First-principles data

r2SCAN meta-GGA predicts that SrPt2GaAl (I-4m2, No. 119) has a volume of 20 Å³ per atom. GGA-PBEsol gives a two-dimensional structure of TaSSe (remark: doubtful) a work function of 5.7 eV. r2SCAN meta-GGA predicts that cesium peroxide (CsO) (Cmce, No. 64) has a calculated widest gap near the Fermi level of 2.269 eV and a calculated gap between filled and empty levels of 2.269 eV. HSE06 hybrid DFT predicts that a neutral Pb vacancy in MgPb2S2Se (I4/mmm) (30-atom cell, from the pure elements) (remark: doubtful: it includes the strain energy of another functional's geometry) has a formation energy of 2.9 eV. HSE06 hybrid DFT predicts that Sr2MgIn7 (P-4m2, No. 115) has a density of states within about 0.4 eV of the Fermi level of 0.247 states/eV per atom. DFT-LDA predicts that NbWIrO9 (P3, No. 143) has a density of states within about 0.4 eV of the Fermi level of 0.374 states/eV per atom. MACE-MPA-0 (machine-learned potential) gives ordered BaIn1.5Ga0.5O4 (R-3m, No. 166) a volume of 16 Å³ per atom. vdW-DF2 gives YTa2Ni9 (R-3m, No. 166) a density of states within about 0.4 eV of the Fermi level of 1.024 states/eV per atom. r2SCAN+D3(BJ)-ATM+SOC gives a Li-for-Au substitution (Li_Au) in Nb3Au2 (I4/mmm, No. 139) (1 out of 10) a density of states within about 0.4 eV of the Fermi level of 0.614 states/eV per atom. rev-vdW-DF2 gives ZrTi4Ir(100) surface (C2/m, No. 12) (16.1 Å slab) a density of states within about 0.2 eV of the Fermi level of 1.250 states/eV per atom. HSE06 hybrid DFT gives Zr4IrPt (P4/mcc) a density of states within about 0.4 eV of the Fermi level of 0.877 states/eV per atom. WC gives a (110) slab of CoFe (around 8 angstroms thick, outermost iron swapped out for ruthenium) a density of states within about 0.2 eV of the Fermi level of 0.982 states/eV per atom, a spin polarisation near the Fermi level of -31.53 % and a largest spin moment on one atom of 2.781 μB. HSE06 hybrid DFT gives ordered Cd0.6Hg0.4Se0.6S0.4 (Cm, No. 8) a mean distance from Se to its 4 nearest neighbours of 2.660 Å and a mean distance from S to its 4 nearest neighbours of 2.571 Å. HSEsol gives the (110) surface of NbPd3Zn2 (P4/mmm) (8.0 Å film) a calculated band gap of 0.0 eV. r2SCAN meta-GGA predicts that a Sb-for-Rh substitution (Sb_Rh) in MgRhF6 (R-3, No. 148) (1 out of 4) has a net spin moment of the cell of 2 μB and a largest spin moment on one atom of 0.424 μB. PBEsol+DMFT predicts that TiAuZn2 (F-43m, No. 216) has a calculated band gap of 0.0 eV. revTPSS gives O substituting for N in Ni3ZnN (Pm-3m) (1 in 8) a density of states within about 0.4 eV of the Fermi level of 0.696 states/eV per atom. vdW-DF-C09 gives D019 MoCo3 (P63/mmc, No. 194) a density of states within about 0.4 eV of the Fermi level of 1.012 states/eV per atom, a spin polarisation near the Fermi level of -1.01 % and a largest spin moment on one atom of 0.155 μB. DD-RSH-CAM gives LiAlSi2O6 (C222, No. 21) a calculated widest gap near the Fermi level of 9.863 eV and a calculated gap between filled and empty levels of 9.863 eV. r2SCAN+SOC gives an Al-for-In substitution (Al_In) in WZ indium arsenide (1 out of 18) (remark: doubtful: it includes the strain energy of another functional's geometry) a substitution energy of -0.4 eV. GGA-PBEsol gives the (001) surface of FeAs4 (C2/m) (13.9 Å film) a density of states within about 0.2 eV of the Fermi level of 0.419 states/eV per atom. HSE06 hybrid DFT predicts that a (110) slab of ZrCu2In (around 9 angstroms thick, outermost copper swapped out for silver) (remark: doubtful: this k-mesh is coarse for a metal) has a work function of 4.7 eV. PET-MAD-S 1.6 (machine-learned potential) gives Ta4GaTe3SeS4 (R3m, No. 160) a shear modulus (Hill average) of 19.25 GPa, a Young's modulus (Hill average) of 51.65 GPa, a highest zone-centre vibration of the computed cell of 364.6 cm⁻¹, a Poisson's ratio (Hill average) of 0.342, a longitudinal speed of sound in a polycrystal of 3.303 km/s and a transverse speed of sound in a polycrystal of 1.620 km/s. HISS gives the (010) surface of SnGeSeTe (R3m) (6.3 Å film) a calculated smallest direct gap of 0.879 eV. HISS predicts that ordered In0.75Al0.25As (I-42m, No. 121) has a calculated widest gap near the Fermi level of 1.337 eV and a calculated gap between filled and empty levels of 1.337 eV. DFT-LDA gives the (111) surface of VCr (Fd-3m) (13.3 Å film) (remark: doubtful: it includes the strain energy of another functional's geometry) a surface energy of 3.6 J/m². GGA-PBEsol gives a Ge-for-Co substitution (Ge_Co) in a sheet of CoAlCl6 (1 out of 4) (remark: doubtful) a substitution energy of 0.0 eV. HSE06 hybrid DFT predicts that the (010) surface of BaAgF6 (C2/m) (3.8 Å film) has a density of states within about 0.2 eV of the Fermi level of 0.296 states/eV per atom. LAK gives a Bi-for-Ge substitution (Bi_Ge) in pyrite-type GeN2 (1 out of 8) (remark: doubtful: it includes the strain energy of another functional's geometry) a substitution energy of 5.0 eV. GGA-PBEsol gives a (100) slab of americium oxychloride (AmOCl) (P4/nmm, No. 129) (9.9 Å slab) (remark: doubtful) a calculated band gap of 0.0 eV. MACE-MPA-0 (machine-learned potential) predicts that a Zr-for-Ba substitution (Zr_Ba) (4-fold site) in palmierite-type Ba3Nb2O8 (R-3m, No. 166) (1 out of 6) has a substitution energy of 3.6 eV. DFT-LDA predicts that a neutral Ga vacancy (site 2 of 4) in Ga2TeSe (P-1) (32-atom cell, from the pure elements) (remark: doubtful: it includes the strain energy of another functional's geometry) has a formation energy of 1.9 eV.